DFT results

| Crystal | Space group | Theory | Remark | Result |
|---|---|---|---|---|
| Sn₂P₂S₆ | R3̄ | r2SCAN+rVV10 | elastically unstable | elastic tensor component C11 51.6 GPa; elastic tensor component C12 50.5 GPa; elastic tensor component C13 8.7 GPa; elastic tensor component C33 25.0 GPa; elastic tensor component C44 6.6 GPa; elastic tensor component C14 3.4 GPa |
| SrLa₅Zn₄ | P4/mmm | DFT-r2SCAN | - | elastic tensor component C11 59.6 GPa; elastic tensor component C12 22.9 GPa; elastic tensor component C13 24.3 GPa; elastic tensor component C33 44.7 GPa; elastic tensor component C44 21.9 GPa; elastic tensor component C66 25.3 GPa |
| C₁₅H₁₇ClN₂O | P1̄ | r2SCAN+rVV10 | - | elastic tensor component C45 -0.3 GPa; elastic tensor component C46 1.0 GPa; elastic tensor component C56 1.1 GPa |
| MgNi2Bi4 | Cmcm | r2SCAN+rVV10 | - | elastic tensor component C44 10.4 GPa; elastic tensor component C55 10.7 GPa; elastic tensor component C66 31.7 GPa |
| CaLaCuSe₂S | Cmcm | DFT-r2SCAN | - | elastic tensor component C44 13.3 GPa; elastic tensor component C55 31.4 GPa; elastic tensor component C66 31.0 GPa |
| Ag₅SbO₄ | C2/m | DFT-r2SCAN | - | elastic tensor component C11 146 GPa; elastic tensor component C12 71.8 GPa; elastic tensor component C13 115 GPa; elastic tensor component C22 181 GPa; elastic tensor component C23 62.9 GPa; elastic tensor component C33 122 GPa |
| Y₂Ir₄CuSi₃ | P4̄m2 | DFT-r2SCAN | - | elastic tensor component C11 252 GPa; elastic tensor component C12 161 GPa; elastic tensor component C13 154 GPa; elastic tensor component C33 259 GPa; elastic tensor component C44 47.7 GPa; elastic tensor component C66 84.5 GPa |
| BaPtZnSn2 | P4/nmm | DFT-r2SCAN | - | elastic tensor component C11 113 GPa; elastic tensor component C12 34.4 GPa; elastic tensor component C13 54.5 GPa; elastic tensor component C33 105 GPa; elastic tensor component C44 28.5 GPa; elastic tensor component C66 29.0 GPa |
| C17H23NO4 | P1 | r2SCAN+rVV10 | - | elastic tensor component C11 23.6 GPa; elastic tensor component C12 12.7 GPa; elastic tensor component C13 11.0 GPa; elastic tensor component C22 27.3 GPa; elastic tensor component C23 9.4 GPa; elastic tensor component C33 22.4 GPa |
| Cr₄GeS₈ | F4̄3m | DFT-r2SCAN | - | elastic tensor component C11 106 GPa; elastic tensor component C12 42.1 GPa; elastic tensor component C44 46.4 GPa |
| La10Bi3Te3 | P-62m | r2SCAN+rVV10 | - | elastic tensor component C11 103 GPa; elastic tensor component C12 46.2 GPa; elastic tensor component C13 27.8 GPa; elastic tensor component C33 104 GPa; elastic tensor component C44 25.4 GPa |
| In2GeS4 | C2/m | DFT-r2SCAN | - | elastic tensor component C11 82.7 GPa; elastic tensor component C12 39.0 GPa; elastic tensor component C13 37.7 GPa; elastic tensor component C22 109 GPa; elastic tensor component C23 32.8 GPa; elastic tensor component C33 124 GPa |
| Rb₂FeF₅ | Pnma | r2SCAN+U | - | elastic tensor component C11 57.6 GPa; elastic tensor component C12 21.2 GPa; elastic tensor component C13 20.6 GPa; elastic tensor component C22 78.1 GPa; elastic tensor component C23 26.0 GPa; elastic tensor component C33 63.5 GPa |
| YCuMgTe₃ | P2₁/m | r2SCAN+rVV10 | - | elastic tensor component C46 -2.1 GPa |
| Ta5Mn24 | I-43m | DFT-r2SCAN | - | elastic tensor component C11 217 GPa; elastic tensor component C12 16.3 GPa; elastic tensor component C44 60.5 GPa |
| Ba₆Bi₂Al₁₂O₂₇ | R3 | DFT-r2SCAN | - | elastic tensor component C11 150 GPa; elastic tensor component C12 56.8 GPa; elastic tensor component C13 58.3 GPa; elastic tensor component C33 143 GPa; elastic tensor component C44 47.5 GPa; elastic tensor component C14 3.8 GPa |
| VAs₂ | C2/m | DFT-r2SCAN | - | elastic tensor component C11 311 GPa; elastic tensor component C12 63.1 GPa; elastic tensor component C13 48.2 GPa; elastic tensor component C22 223 GPa; elastic tensor component C23 77.1 GPa; elastic tensor component C33 260 GPa |
| Ti₃SiC | Cmcm | DFT-r2SCAN | - | elastic tensor component C11 270 GPa; elastic tensor component C12 133 GPa; elastic tensor component C13 119 GPa; elastic tensor component C22 247 GPa; elastic tensor component C23 95.3 GPa; elastic tensor component C33 365 GPa |
| TiNbGe₂As₂ | P4mm | DFT-r2SCAN | - | elastic tensor component C11 252 GPa; elastic tensor component C12 86.3 GPa; elastic tensor component C13 60.2 GPa; elastic tensor component C33 299 GPa; elastic tensor component C44 62.2 GPa; elastic tensor component C66 128 GPa |
| ScRhSn₂ | Cmcm | DFT-r2SCAN | - | elastic tensor component C44 21.7 GPa; elastic tensor component C55 69.0 GPa; elastic tensor component C66 29.9 GPa |
| Cs₃VO(CO₃)(O₂)₂ | Cm | DFT-r2SCAN | - | elastic tensor component C46 -1.0 GPa |
| C₄H₁₂F₆N₁₀Si | P1̄ | r2SCAN+rVV10 | - | elastic tensor component C24 9.5 GPa; elastic tensor component C25 -5.6 GPa; elastic tensor component C26 -2.6 GPa; elastic tensor component C34 16.3 GPa; elastic tensor component C35 -7.4 GPa; elastic tensor component C36 -4.9 GPa |
| SnTaS₂ | P6̄m2 | DFT-r2SCAN | - | elastic tensor component C11 171 GPa; elastic tensor component C12 53.1 GPa; elastic tensor component C13 21.4 GPa; elastic tensor component C33 186 GPa; elastic tensor component C44 10.7 GPa |
| Y₄IrAg₃ | P4/mmm | DFT-r2SCAN | - | elastic tensor component C11 119 GPa; elastic tensor component C12 70.4 GPa; elastic tensor component C13 65.7 GPa; elastic tensor component C33 111 GPa; elastic tensor component C44 36.4 GPa; elastic tensor component C66 33.6 GPa |